Calculated properties

| compound | system | method | remark | passivation reaction energy (negative if exothermic) exchanging atoms with O2 molecules (Fermi level at mid-gap of amorphous Si3N4) [eV] | passivation reaction energy (negative if exothermic) from H2O, releasing H2 (Fermi level at mid-gap of amorphous Si3N4) [eV] |
|---|---|---|---|---|---|
| an N vacancy with added O near the interface of SiO2 on Si3N4 | 0.7 Å into the amorphous Si3N4 from interface 1 | HSE06 hybrid DFT | one site in one model; the defect moves or rebonds away from this site; not checked against measurements | -5.07 | -2.45 |